Ag-decorated Σ5 (210)[001] symmetric tilt GB in face-centred cubic Ir, number of solute atoms per unit GB area = 1.21 nm⁻² | DFT-r2SCAN (remark: this method missed its lab check) | E_seg at the most stable site (reference: most stable site in bulk Ir, negative = bound) -1.04 eV